Computed values

Formula & Symmetry & Theory & Remark & Result \\
\hline
BiCrO$_3$ & P2$_1$/c & r2SCAN+U & - & sizes of spin moments (with spin-orbit coupling, Cr) 2.36 μB \\
BrF$_3$ & Cmc2$_1$ & r2SCAN+rVV10 & - & electron effective mass 2.30 electron masses \\
NiCr$_2$Se$_4$ & C2/m & r²SCAN & - & field gradient Vzz (Ni) 1.74 ×10²¹ V/m²; field gradient's asymmetry (Ni) 0.76; quadrupole coupling size (Ni) 6.81 MHz; highest NQR line (Ni) 3.72 MHz; field gradient Vzz (Cr) -0.89 ×10²¹ V/m²; field gradient's asymmetry (Cr) 0.09 \\
Ti$_2$Ni$_2$Pt & P4/mbm & r²SCAN & metallic, and in good metals electrons carry most of the heat & bulk over shear modulus 2.30; longitudinal sound speed 5.62 km/s; transverse sound speed 2.95 km/s; mean sound speed 3.30 km/s; Debye temperature 413 K; minimum lattice thermal conductivity 1.1 W/(m K) \\
C$_{10}$H$_{10}$N$_2$O$_4$ & P-1 & r2SCAN+rVV10 shifted to the HSE06 gap & - & onset of direct absorption at 1 per μm 4.02 eV; computed onset above band gap 0.08 eV; onset of direct absorption at 10 per μm 4.02 eV; direct absorption at 589 nm 0.00 per μm; efficiency of an ideal solar cell 0.5 μm thick by direct absorption 0.0 % \\
Cr$_5$Mn$_6$Al & Cmmm & r²SCAN & - & mean Bader basin volume (Cr) 13.8 Å³; mean Bader basin volume (Mn) 14.7 Å³; mean Bader basin volume (Al) 13.5 Å³ \\
CaCuAg2Al2 & Cmmm & r²SCAN & - & quadrupole coupling size (Al) 7.37 MHz; highest NQR line (Al) 2.05 MHz \\
PaPoO & P4/nmm & r2SCAN+rVV10 & - & magnetisation 0.17 T; spin polarisation at Fermi level 100 % \\